Computed values

crystal  space group  case  theory  remark  result
ordered InP0.5Sb0.5  P-4m2, #115  -  r2SCAN  -  formation energy -0.3 eV per atom
tetragonal NaNbO3  P4/mbm  +2% biaxial strain in the (110) plane  PBEsol  doubtful  orientationally averaged effective hole mass (harmonic average) 1.642 mₑ
cubic CsO4Cl  -  -0.5% strain applied along the [110] axis  r2SCAN  -  energy difference ΔE with respect to the unstrained lattice 0.094 meV atom⁻¹; uniaxial normal stress (compression negative) -0.084 GPa
FeCo2  R3m, #160  -  PBEsol  -  average volume per atom 11 A^3/atom